Simulation summary

- PbSn7Ir4 in P-43m, cubic: PBEsol incompressibility 122 GPa
- HfTiGe2O8 in I-4, at 4 GPa: r2SCAN+D3(BJ)-ATM one-third of the trace of the high-frequency dielectric tensor 5.138, directionally averaged long-wavelength refractive index 2.267, linear birefringence (e-ray index minus o-ray index) -0.085
- SnWSe3Te in P3m1, trigonal: OFR2 (remark: doubtful: it includes the strain energy of another functional's geometry) formation energy from the elements -0.19 eV/atom
- RhNaF6 in R-3, rhombohedral, under biaxial strain of -1.6% in the (0001) plane: SevenNet-0 (machine-learned potential) (remark: doubtful: it relaxed to a cell whose proportions differ from the given one's by over 8%) V/N 15.6 Å³ per atom
- ZnCd2Se3 in Cmc21, orthorhombic: LDA (remark: doubtful: it includes the strain energy of another functional's geometry) formation energy from the elements -0.55 eV/atom
- AlHg2AgO4 in I-42m, tetragonal: LDA (remark: without LO-TO splitting) highest optical phonon frequency at Γ 717 cm-1
- tetragonal scheelite VBiO4, under biaxial strain of +2% in the (001) plane: LDA computed energy band gap 2.08 eV
- In3AuBa2 in Cm, monoclinic, under biaxial strain of -3% in the (001) plane: r²SCAN lowest q = 0 optical phonon frequency ν_opt (minus sign if imaginary) 35.55 cm-1